At the harmonic transition-state theory on rev-vdW-DF2 level, SiN* dissociation to N* and Si* on the Al-terminated θ-CuAl2(001) surface (remark: this method missed its lab check on barriers; the saddle has no imaginary mode on a rigid slab) shows a log10(k_f/s⁻¹) at 200 °C of 8.9, a log10(k_f/s⁻¹) at 300 °C of 9.7, a log10(k_f/s⁻¹) at 400 °C of 10.2 and a log10(k_rev/s⁻¹) at 300 °C, per site at unit coverages of 2.0. According to harmonic transition-state theory on rev-vdW-DF2, splitting of Al(CH3)F* into co-products AlF* and CH3* on the (111) face of molybdenum (remark: this method missed its lab check on barriers) has a log10(k_f/s⁻¹) at 200 °C of 8.7, a log10(k_f/s⁻¹) at 300 °C of 9.6, a log10(k_f/s⁻¹) at 400 °C of 10.3 and a log10(k_rev/s⁻¹) at 300 °C, per site at unit coverages of 9.4. At the harmonic transition-state theory on rev-vdW-DF2 level, the reaction SiH4* + F* → SiH3* + HF* on Si-terminated hexagonal MoSi2(10-11) (remark: this method missed its lab check on barriers) shows a log10 of the forward rate constant in s⁻¹ at 200 °C, per site at unit coverages of -5.4, a log10 of the forward rate constant in s⁻¹ at 300 °C, per site at unit coverages of -2.5, a log10 of the forward rate constant in s⁻¹ at 400 °C, per site at unit coverages of -0.4 and a log10(k_rev/s⁻¹) at 300 °C, per site at unit coverages of 2.1. At the harmonic transition-state theory on rev-vdW-DF2 level, the reaction COOH* → CO* + OH* on N-terminated ε-TaN(10-11) (remark: this method missed its lab check on barriers) shows a log10(k_f/s⁻¹) at 200 °C of 7.0, a log10(k_f/s⁻¹) at 300 °C of 8.1, a log10(k_f/s⁻¹) at 400 °C of 8.9 and a log10(k_rev/s⁻¹) at 300 °C, per site at unit coverages of -0.8. At the harmonic transition-state theory on optB88-vdW//rev-vdW-DF2 level, the surface reaction AlCl(ads) + H(ads) → Al(ads) + HCl(ads) on Ru(0001) (remark: the same calculation in rev-vdW-DF2 missed its lab check on barriers; no saddle was found on the path) shows a log10 of the forward rate constant in s⁻¹ at 200 °C, per site at unit coverages of -9.1, a log10 of the forward rate constant in s⁻¹ at 300 °C, per site at unit coverages of -4.9, a log10 of the forward rate constant in s⁻¹ at 400 °C, per site at unit coverages of -1.9 and a log10(k_rev/s⁻¹) at 300 °C, per site at unit coverages of 12.9. According to harmonic transition-state theory on rev-vdW-DF2, dissociation of adsorbed HF into F* and H* on Ir(211) at a F precoverage of 14.6 nm⁻² (slab cell with a surface area of 1.09 nm²) (remark: this method missed its lab check on clean surfaces' barriers; an adsorbed state may be short-lived; the layer has a lower arrangement that the search missed; the layer rearranges into a higher form than its reference, and a lower one may exist; only an estimate, as no saddle converged) has a log10(k_f/s⁻¹) at 200 °C of -4.0, a log10(k_f/s⁻¹) at 300 °C of -1.4 and a log10(k_f/s⁻¹) at 400 °C of 0.4. At the harmonic transition-state theory on optB88-vdW//rev-vdW-DF2 level, the elementary step acac* + NH3* -> Hacac* + NH2* on the Rh(211) surface (Hacac: acetylacetone (enol), acac: acetylacetonate) (remark: the same calculation in rev-vdW-DF2 missed its lab check on barriers; a lower minimum lies just before the saddle) shows a log10 of the forward rate constant in s⁻¹ at 200 °C, per site at unit coverages of 2.1, a log10 of the forward rate constant in s⁻¹ at 300 °C, per site at unit coverages of 3.7 and a log10 of the forward rate constant in s⁻¹ at 400 °C, per site at unit coverages of 4.8. According to harmonic transition-state theory on r2SCAN+rVV10//rev-vdW-DF2, the reaction Al(EtCp)Cl2* → Al(EtCp)Cl* + Cl* on Al-terminated RuAl(100) (remark: the same calculation in rev-vdW-DF2 missed its lab check on barriers; the saddle has no imaginary mode on a rigid slab) has a log10(k_f/s⁻¹) at 200 °C of 9.6, a log10(k_f/s⁻¹) at 300 °C of 10.3, a log10(k_f/s⁻¹) at 400 °C of 10.8, a log10(k_rev/s⁻¹) at 300 °C, per site at unit coverages of 12.2 and a base-10 logarithm of the reactive sticking coefficient at 300 °C of 0.0. At the harmonic transition-state theory on optB88-vdW//rev-vdW-DF2 level, the elementary step TiNCl2* + H* → TiNCl* + HCl* on N/Ti-terminated TiN(100) (remark: the same calculation in rev-vdW-DF2 missed its lab check on barriers; freeing the products takes more than this barrier; only an estimate, as no saddle converged; a reactant or product has no intact minimum) shows a log10 of the forward rate constant in s⁻¹ at 200 °C, per site at unit coverages of -12.6, a log10 of the forward rate constant in s⁻¹ at 300 °C, per site at unit coverages of -7.8 and a log10 of the forward rate constant in s⁻¹ at 400 °C, per site at unit coverages of -4.5. At the harmonic transition-state theory on RPBE//rev-vdW-DF2 level, SiCl2I2_ads → SiCl2I_ads + I_ads on silicon-terminated TiSi2(111) with the C54 structure (remark: the reactant is unbound in this method, so this means little) shows a log10(k_f/s⁻¹) at 200 °C of 10.0, a log10(k_f/s⁻¹) at 300 °C of 10.4 and a log10(k_f/s⁻¹) at 400 °C of 10.8. According to harmonic transition-state theory on rev-vdW-DF2, the conversion of MoNI3* and H* to MoNI2* and HI* on the mixed Mo–N termination of β-Mo2N(001) (remark: this method missed its lab check on barriers; the program warned about an electronic state; the barrier may be far too high, as the path may not begin at the reactant's lowest pose; no saddle, and the path may rise further) has a log10 of the forward rate constant in s⁻¹ at 200 °C, per site at unit coverages of -21.3, a log10 of the forward rate constant in s⁻¹ at 300 °C, per site at unit coverages of -15.5, a log10 of the forward rate constant in s⁻¹ at 400 °C, per site at unit coverages of -11.5 and a log10(k_rev/s⁻¹) at 300 °C, per site at unit coverages of 0.6. At the harmonic transition-state theory on rev-vdW-DF2 level, the surface reaction SiI3N(C(CH3)(NCH3))(CH3)(ads) → Me-amd(ads) + SiI3(ads) on δ-Ni2Si(100) (Ni termination, b < a < c) (Me-amd: N,N'-dimethylacetamidinate) (remark: this method missed its lab check on barriers; a lower, chelated state may have been missed; the path may rise further; only an estimate, as no saddle converged; further bonds break past the saddle) shows a log10(k_f/s⁻¹) at 200 °C of 11.6, a log10(k_f/s⁻¹) at 300 °C of 11.7 and a log10(k_f/s⁻¹) at 400 °C of 11.9.